Computed values

With r2SCAN, we obtain for Cs2KMn(CN)6 in P21/c a theoretical least direct gap of 0.80 eV. With GW (G₀W₀@r²SCAN), we obtain for wurtzite-derived Zn₃MoN₄ a theoretical least direct gap of 3.57 eV, a quasiparticle weight at valence top of 0.76, a quasiparticle weight at conduction bottom of 0.77, a theoretical band gap with spin-orbit coupling of 3.33 eV and a theoretical least direct gap with spin-orbit coupling of 3.57 eV. With r2SCAN, we obtain for MgTiIrIn in F4̄3m a theoretical least direct gap of 1.26 eV and a theoretical band gap with spin-orbit coupling of 0.92 eV. With r2SCAN, we obtain for LiRhF₅ in C2/c a theoretical least direct gap of 0.66 eV.